Computed values

| Compound | Method | Hirshfeld charge on the Ga in the first product [e] | C-H distance (new bond in the second product) [Å] | C-H Mayer bond order (new bond in the second product) | Hirshfeld charge on the C in the second product [e] |
|---|---|---|---|---|---|
| Ga(CH₃CH)(C₂H₅)₂ + CH₄ abstraction channel of the gas-phase Ga(C₂H₅)₃ + CH₃ reaction | ωB97X-D3(BJ) | 0.46 | 1.10 | 1.00 | -0.17 |